DFT results

1. methylated amorphous SiO2 as a model for SiOCH, with 2.8 Si–CH3 nm⁻² and 1.4 OH nm⁻², reaction O-H* + MoO2Cl2 → O-MoO2Cl* + HCl at a full inhibitor layer of bis(dimethylamino)dimethylsilane (bound by SiMe2(NMe2)2 + H* → SiC4H12N* + C2H7N; 0.7 per nm²), 1.45 nm² supercell: optB88-vdW//r2SCAN+rVV10 (remark: not checked against measurements; one patch of a glass that a learned potential made; the slab may have a lower form) transition-state energy (relative to the separated reactants) 0.49 eV, activation barrier (from the adsorbed state) 1.13 eV, reaction energy (from the separated reactants to the adsorbed products) -0.10 eV, reaction energy (from the separated reactants to the separated products) 0.21 eV